DFT results

At the rev-vdW-DF2//r²SCAN+rVV10 level, the reaction [C2H5O]* + HfI4 → I* + [C2H5O]HfI3 at a full inhibitor layer of ethanol (bound by EtOH → C2H5O* + ½ H2; 5.7 per nm²) on bare ruthenium(0001) (1.57 nm² surface unit cell) (remark: not checked against measurements) shows an adsorbed-product state energy with respect to the isolated reactants of -1.46 eV.